First-principles data

K3Sc2VSe6 [C2/m] / r²SCAN+rVV10 / V/N 24.9 A^3/atom
Y3Pd7Si4 [No. 12] / DFT (r2SCAN) / V/N 17.0 A^3/atom
Y12Co6Bi [No. 204] / DFT (r2SCAN) / V/N 24.5 A^3/atom
Pt3Si2 [No. 63] / DFT (r2SCAN) / V/N 15.0 A^3/atom
Am2SiO4(CO3) [No. 2] / DFT (r2SCAN) / V/N 12.2 A^3/atom
Sc6Ag5In [Cmmm] / DFT (r2SCAN) / V/N 20.4 A^3/atom
HfRuAl5 [No. 123] / DFT (r2SCAN) / V/N 16.7 A^3/atom
Li2FeCr(PO4)2 [P21/m] / r²SCAN+U / V/N 10.6 A^3/atom
CsNaTl2Br8 [I-4] / r²SCAN+rVV10 / V/N 35.9 A^3/atom
Rb2TlCd2F7 [No. 139] / DFT (r2SCAN) / V/N 18.4 A^3/atom
YPd4Au8 [No. 139] / DFT (r2SCAN) / V/N 18.1 A^3/atom
BiCu2Br6 [No. 12] / r²SCAN+rVV10 / V/N 29.8 A^3/atom
Sc2Pt2GeSi3 [Cm] / DFT (r2SCAN) / V/N 16.3 A^3/atom
VPd9Ga2 [P4/mmm] / DFT (r2SCAN) / V/N 14.6 A^3/atom
Ni6In2N [Fm-3m] / DFT (r2SCAN) / V/N 11.9 A^3/atom
NbV2Pt8 [No. 12] / DFT (r2SCAN) / V/N 15.1 A^3/atom
Cs2GaNpCl6 [No. 225] / r²SCAN+rVV10 / V/N 34.5 A^3/atom
Ba4WN4I2 [P21] / r²SCAN+rVV10 / V/N 27.9 A^3/atom
K3PaSi2O8 [No. 164] / DFT (r2SCAN) / V/N 16.2 A^3/atom
AgMn(PO4)2 [No. 12] / r²SCAN+U / V/N 11.5 A^3/atom
CrFe2Ni5 [I4/mmm] / DFT (r2SCAN) / V/N 11.2 A^3/atom
Ca2BiSnO6 [No. 146] / DFT (r2SCAN) / V/N 13.9 A^3/atom
CsCuCl2F [No. 69] / r²SCAN+rVV10 / V/N 23.2 A^3/atom
La6SbTe5 [C2/m] / r²SCAN+rVV10 / V/N 33.9 A^3/atom
Fe2Se3S [No. 6] / DFT (r2SCAN) / V/N 15.7 A^3/atom
Rb2TlSb2 [No. 12] / r²SCAN+rVV10 / V/N 38.2 A^3/atom
BaCu5GaP2 [P4/mmm] / DFT (r2SCAN) / V/N 16.2 A^3/atom
MgGaF6 [No. 225] / DFT (r2SCAN) / V/N 14.2 A^3/atom
MnOF [Imma] / r²SCAN+U / V/N 12.5 A^3/atom
CaAg4Sn12 [No. 204] / DFT (r2SCAN) / V/N 26.6 A^3/atom
Mg2Ni3Ge [No. 166] / DFT (r2SCAN) / V/N 13.4 A^3/atom
CsCrP2TeS6 [No. 5] / r²SCAN+rVV10 / V/N 27.6 A^3/atom